KRhSe2 (R-3m), +2% uniaxial strain along [0001] | DFT-HSE06 | electron effective mass 0.31 m₀
Ga2Al5P4As3 (R3m, no. 160), on the lattice of In2Al5P4As3 | DFT-PBEsol (remark: doubtful) | electron effective mass 0.09 m₀
Co4P4Se3S (R3, no. 146), on the lattice of Rh4P4Se3S | DFT-HSE06 | calculated band gap 1.63 eV
TiRu5Al4 (P4/mmm, no. 123), at 10 GPa | DFT-PBEsol | cell volume per atom 12.8 Å³/atom
Li3SO4F (P-43m, no. 215) | B3LYP | calculated band gap 8.86 eV
Po (polonium) (R-3m, no. 166) | vdW-DF2 (remark: doubtful) | incompressibility 34 GPa
GaAlSe2 (P-6m2) | DFT (LDA) | cell volume per atom 23.7 Å³/atom
Y2CoNi4Si3 (P-4m2, no. 115), -1% uniaxial strain along [100] | DFT-r2SCAN | reflectivity at 589 nm 55.55 % | n at 589 nm 2.569 | extinction coefficient at 589 nm 3.222 | n at 193 nm 1.816 | extinction coefficient at 193 nm 1.770